Computed values

Aluminum replacing zirconium (AlZr) in zirconium disulfide (ZrS2) in R-3m, No. 166 was studied in r2SCAN+rVV10 with HSE06 band edges (remark: further charges may be stable), where its transition level above valence band (+1/-1) equals 0.29 eV and its transition level below conduction band (+1/-1) equals 1.34 eV. Ac3NbO6Cl3 in P21/m, No. 11 was studied in r2SCAN, where its energy above hull equals 21 meV/atom, its cohesive energy equals 6.15 eV/atom, its density equals 6.98 g/cm³ and its formation energy with spin-orbit coupling equals -3.224 eV/atom. Within HSE06, the (02-21) surface of Co3Sb4O6F6 in R3 (ending in half a plane of O2F2 over Sb, from the bulk band edges) is found to have an electron affinity of 3.04 eV. Within HSE06, a (001) slab of Gd2W4O15 (gadolinium tungsten oxide) in P-1, No. 2 (outermost layer 2 O, subsurface 2 W, from the bulk band edges) is found to have an electron affinity of 5.19 eV. Within r2SCAN+rVV10, the (010) surface of Ge4TeSe3 in Pmn21 (ending in Ge over GeTeSe) is found to have a tensile surface stress averaged over directions of 0.0 N/m. A random alloy of Ba0.369Ca0.631O in Fm-3m was studied in HSE06, where its calculated band gap equals 4.13 eV. The sodium vacancy (VNa) in antifluorite sodium selenide (at the allowed chemical potentials that minimize its formation energy) was studied in r2SCAN+rVV10 with HSE06 band edges (remark: further charges may be stable), where its formation energy with Fermi level at valence band top (charge 0) equals 1.03 eV and its formation energy with Fermi level at valence band top (charge -1) equals 2.17 eV. Within r2SCAN, the neutral nitrogen vacancy (VN) in SrScSi4N7 in P63mc, No. 186 (N-rich chemical potential, lattice site 6c, frac. coords. [0.49, 0.51, 0.74]) is found to have a unrelaxed formation energy of 5.02 eV and a change of net moment of 1 μB. Within r2SCAN, hydrogen diffusing interstitially in rutile germanium dioxide (q=+1) is found to have a migration barrier (along [0 0 1]) of 0.71 eV and a upper bound on the migration barrier (in all three dimensions) of 1.63 eV. Within r2SCAN with HSE06 band edges, hydrogen at an interstitial site (H_i) in cubic double perovskite strontium aluminum niobate is found to have a zero phonon line (hole capture at charge 0) of 3.71 eV, a relaxation energy (hole capture at charge 0) of 0.91 eV, a mean phonon energy (hole capture at charge 0) of 84 meV, a lower bound on the Huang Rhys factor (hole capture at charge 0) of 10.8, a classical barrier to nonradiative capture (hole capture at charge 0) of 2.13 eV and an emission peak if radiative (hole capture at charge 0) of 2.79 eV. Within r2SCAN+rVV10 with HSE06 band edges, interstitial O in BaBi2O4 in C2/m (remark: further charges may be stable) is found to have a transition level above valence band (0/-1) of 1.93 eV, a transition level below conduction band (0/-1) of 1.79 eV, a transition level above valence band (-1/-2) of 2.04 eV and a transition level below conduction band (-1/-2) of 1.68 eV. Within r2SCAN, a single iridium impurity atom in La2Zn6Ge3 (lanthanum zinc germanide) in P-62m, No. 189 (remark: it replaces Zn; with a chemical potential of -0.16 eV for the replaced atom) is found to have a heat of solution from its element of -0.63 eV. Within HSE06, sulfur replacing fluorine (SF) in ErMoO4F in P21/c, No. 14 (remark: further charges may be stable; 4f levels left out) is found to have a transition level above valence band (+3/+1) of 2.50 eV, a transition level below conduction band (+3/+1) of 2.74 eV, a transition level above valence band (+1/-1) of 3.23 eV and a transition level below conduction band (+1/-1) of 2.00 eV. Within r2SCAN with HSE06 band edges, hydrogen at an interstitial site (H_i) in B3 beryllium selenide (at the allowed chemical potentials that minimize its formation energy) is found to have a formation energy with Fermi level in mid gap of 2.72 eV. The antimony vacancy (VSb) in antimony thiophosphate (SbPS4) in P-1, No. 2 (2i site at (0.09, 0.5, 0.32)) was studied in r2SCAN+rVV10 with HSE06 band edges, where its transition level above valence band (+1/-1) equals 0.82 eV, its transition level below conduction band (+1/-1) equals 1.92 eV, its transition level above valence band (-1/-3) equals 1.79 eV and its transition level below conduction band (-1/-3) equals 0.95 eV. The (10-11) surface of BaPtAsO6 in P312 (ending in O over O and Pt) was studied in r2SCAN, where its work function equals 5.62 eV. Within r2SCAN, the (10-10) surface of HfPtAl in P-62c (ending in Hf over Hf and 2 Pt) is found to have a surface energy of 2.25 J/m². Within r2SCAN with HSE06 band edges, an arsenic self-interstitial (As_i) in cristobalite-type boron arsenate (at the allowed chemical potentials that minimize its formation energy) is found to have a formation energy with Fermi level at valence band top (charge -1) of 8.99 eV. Within r2SCAN+rVV10, Ga2GeTe(101) surface in I-42d, No. 122 (outermost layer a half-occupied layer of Te, subsurface Ga, from the bulk band edges) is found to have an electron affinity of 4.31 eV. A (10-1) slab of Ba2YCu5S6 (barium yttrium copper sulfide) in C2/m, No. 12 (outermost layer Cu, subsurface 2 S) was studied in r2SCAN, where its surface energy equals 0.45 J/m². A (01-12) slab of TiVO3 (titanium vanadium oxide) in R-3, No. 148 (outermost layer O, subsurface O and TiV, from the bulk band edges) was studied in r2SCAN+U, where its electron affinity equals 2.80 eV. Praseodymium replacing cadmium (PrCd) in CdIn2GeAs4 in I-42m, No. 121 (at the allowed chemical potentials that minimize its formation energy) was studied in r2SCAN+rVV10 with HSE06 band edges, where its formation energy with Fermi level in mid gap equals 1.70 eV. A tellurium self-interstitial (Te_i) in Ba2OTe in P4/nmm, No. 129 was studied in r2SCAN+rVV10 with HSE06 band edges, where its transition level above valence band (-1/-2) equals 2.32 eV and its transition level below conduction band (-1/-2) equals 0.29 eV. Bi3O2S3 in I4/mmm, No. 139 was studied in r2SCAN+rVV10 with HSE06 band edges, where its p type limit above valence band equals 0.33 eV and its n type limit below conduction band equals 0.14 eV.